First-principles data

[r2SCANh] InAl31Ge16S16 (P2, No. 3): net spin moment = 0.00 μ_B/atom
[DFT-r2SCAN] Tm7Ta8VC16 (P-1, No. 2) (remark: 4f moments left out): net spin moment = 0.00 μ_B/atom
[r2SCAN+D4] ScSbSe3 (R3m, No. 160): net spin moment = 0.00 μ_B/atom
[r2SCANh] Zn12TiGe5O24 (P1): net spin moment = 0.00 μ_B/atom
[r2SCAN+rVV10] Ba4HfTi3O12 (I4mm, No. 107): net spin moment = 0.00 μ_B/atom
[DFT-r2SCAN] Sc4PS3 (Pm-3m, No. 221): net spin moment = 0.00 μ_B/atom
[r2SCAN+rVV10] ScMg5Ga2 (Immm): net spin moment = 0.00 μ_B/atom
[DFT-r2SCAN] AgZn2InO4 (I-42m, No. 121): net spin moment = 0.00 μ_B/atom
[DFT-HSE06] CuBe2GaTe4 (I-42m, No. 121): net spin moment = 0.00 μ_B/atom
[optB86b-vdW] Pb2La4I3 (P-3m1): net spin moment = 0.00 μ_B/atom
[DFT-r2SCAN] BaSrPb2O6 (Pmc21, No. 26): net spin moment = 0.00 μ_B/atom
[r2SCAN+rVV10] melilite-type Ca2MgSi2O7: net spin moment = 0.00 μ_B/atom
[DFT-r2SCAN] Nb15VN20 (Cm): net spin moment = 0.00 μ_B/atom
[DFT-r2SCAN] Ba2PrTaO6 (R-3, No. 148) (remark: 4f moments left out): net spin moment = 0.00 μ_B/atom
[DFT-PBEsol] Ga2Hf5N3 (R-3m, No. 166): net spin moment = 0.00 μ_B/atom
[DFT-r2SCAN] Pb5MgTi2Nb2O15 (Cm, No. 8): net spin moment = 0.00 μ_B/atom
[r2SCAN+rVV10] NdGaTe2 (Cmcm, No. 63) (remark: 4f moments left out): net spin moment = 0.00 μ_B/atom
[DFT-r2SCAN] Au2SnF8 (C2/m, No. 12): net spin moment = 0.00 μ_B/atom
[DFT-HSE06] La2MgSnO6 (P21/c, No. 14): net spin moment = 0.00 μ_B/atom
[r2SCAN+rVV10] Sc5Se7 (C2/m): net spin moment = 0.00 μ_B/atom
[DFT-r2SCAN] Sc16PtCu32Ga15 (Im-3m, No. 229): net spin moment = 0.00 μ_B/atom
[DFT-r2SCAN] α-Ti2Be17: net spin moment = 0.00 μ_B/atom
[DFT-HSE06] Cu3TaSe2S2 (Cmm2, No. 35): net spin moment = 0.00 μ_B/atom
[DFT-r2SCAN] Cu2PSe3 (C2/m, No. 12): net spin moment = 0.00 μ_B/atom
[r2SCAN+rVV10] Mg3Si2O5(OH)4 (P31m): net spin moment = 0.00 μ_B/atom
[DFT-r2SCAN] KZn2F6 (P-31m, No. 162) (remark: the magnetic order is undecided): net spin moment = 0.11 μ_B/atom
[DFT-HSE06] Cu2InS3 (Fdd2, No. 43): net spin moment = 0.00 μ_B/atom
[DFT-r2SCAN] luzonite-type InGa3P4 (P-43m, No. 215): net spin moment = 0.00 μ_B/atom
[DFT-r2SCAN] Co5Sn7 (I4mm, No. 107): net spin moment = 0.00 μ_B/atom
[DFT-r2SCAN] NaSmO2 (R-3m) (remark: 4f moments left out): net spin moment = 0.00 μ_B/atom
[r2SCAN+D4] YO(NO3) (Pcca, No. 54): net spin moment = 0.00 μ_B/atom
[DFT-r2SCAN] MoNCl3 (P-1, No. 2): net spin moment = 0.00 μ_B/atom